Simulation summary

Formula	Space group	System	Method	Remark	Result
Y5IrZn4	P4/mmm	-	HSE12	-	computed band gap 0.00 eV
CoPt2Ni4	-	(100) film, about 8 Å thick (on the ordered crystal's own axes)	DFT-PBEsol	-	net moment 0.80 μB/atom
Sc3RhGaAl2Ge2	Amm2	-	SevenNet-0 (machine-learned potential)	-	shear modulus (Hill average) 25.66 GPa; Young's modulus (Hill average) 70.50 GPa; Poisson's ratio (Hill average) 0.374; longitudinal speed of sound in a polycrystal 4.876 km/s; transverse speed of sound in a polycrystal 2.188 km/s; elastic Debye temperature 283.3 K
Sb3Te2Se2	C2/m	-	hybrid DFT (HSE06)	-	density of states within about 0.4 eV of the Fermi level 0.326 states/eV per atom
Cd4Hg2Se5Te	P3m1	Ga replacing Cd (site 4 of 4), 1 in 16	DFT (r2SCAN)	-	lattice constant a 4.408 Å; lattice constant c 21.44 Å; mean distance from the doped site to its 4 nearest neighbours 2.497 Å; change in volume per atom -0.210 %
Si3C (001)	Cmcm	5.0 Å film	DFT-PBEsol	-	work function 4.74 eV
Ga4Al3AsSb6	Cm	Zn replacing Ga (site 3 of 4), 1 in 12	PET-OMAD-S (machine-learned potential)	-	substitution energy 0.47 eV
VPtSSe3	Cm	2D sheet, 1 layer	HSE06+D3(BJ)	-	computed band gap 0.97 eV
antiperovskite MgCo3C	Pm-3m	Cu replacing Mg, 12.5% Cu	PBEsol+DMFT	-	largest lasting moment of a d shell in the paramagnet 0.395 μB; largest instantaneous moment of a d shell 1.446 μB
Mg3IrCu (010)	Cmcm	16.4 Å film	DFT-PBEsol	-	work function 3.06 eV
AuAg2Sn	I-4m2	-	r²SCAN+rVV10	-	energy of formation -0.03 eV/atom
Cd6SSe5	Cmmm	neutral Cd vacancy (site 2 of 4), 24-atom cell	DFT (r2SCAN)	-	mean outward shift of the defect site's first shell of neighbours 0.128 Å; largest shift of a host atom 0.186 Å
Cs2GeF2Cl4	I4/mmm	Ga replacing Ge, 1 in 4	hybrid DFT (HSE06)	doubtful	net spin moment of the cell 1 μB
Mg2Cd2HgS5	Cm	(010) surface, 6.1 Å film	DFT (r2SCAN)	-	surface energy 0.53 J/m2
K2Li4SbAs	Pmm2	-	MACE-MPA-0 (machine-learned potential)	-	bulk modulus 21 GPa
Ti5In4	-	(110) film, about 7 Å thick	SCAN+rVV10	-	density of states within about 0.2 eV of the Fermi level 1.142 states/eV per atom
SrTlSCl	R3m	neutral Cl vacancy, 28-atom cell	r²SCAN+rVV10	-	computed widest gap near the Fermi level 1.998 eV; computed gap between filled and empty levels 0.462 eV
FeIrCo4	Pmmm	-	HSEsol	not the ground state	computed band gap 0.00 eV
TlCrOsO6	P312	-	DFT (r2SCAN)	-	net moment 0.34 μB/atom
MnCu2Al Heusler alloy (110)	-	8.3 Å film	TM	-	net moment 0.97 μB/atom
BaNiCu2	R3m	-	r²SCAN+rVV10	-	density of states within about 0.4 eV of the Fermi level 0.558 states/eV per atom
Sc3RhAl3Si2	P-62m	Sn replacing Al, 1 in 9	hybrid DFT (HSE06)	-	substitution energy 1.14 eV
pyrite-type ZnO2	-	Ge replacing Zn, 1 in 8	hybrid DFT (HSE06)	-	lattice constant a 4.946 Å; mean distance from the doped site to its 6 nearest neighbours 2.270 Å; change in volume per atom 3.777 %
Pd3Ni	P63/mmc	(0001) surface, 6.6 Å film	DFT (LDA)	-	work function 5.54 eV
Ga2S3	Cmc21	sheet, 1 layer	mBEEF	-	ionization energy 7.19 eV
K2YO6I	Fm-3m	(110) surface, 5.8 Å film	HSE12	-	electron affinity 2.76 eV
Cs2BaCd2Se4	C2/m	(010) surface, 6.7 Å film	HLE16	-	computed smallest direct gap 1.334 eV
CaPb2SnS4	P2/m	-	DFT (r2SCAN)	-	volume 25.4 Å³/atom
CaB2H8	P42/m	Y replacing Ca, 1 in 4	HLE16	-	net spin moment of the cell 1.001 μB; largest spin moment on one atom 0.719 μB
InAl2P2Sb	I-4m2	(100) surface, 8.2 Å film	mBEEF	-	computed smallest direct gap 1.690 eV
Cu2ZnSnS4	I-42m	Cd replacing Zn, 1 in 4	DFT-PBEsol	-	substitution energy 0.47 eV
SrPd2Bi	R-3m	neutral interstitial Pd, 32-atom cell	DFT (r2SCAN)	-	largest shift of a host atom 1.203 Å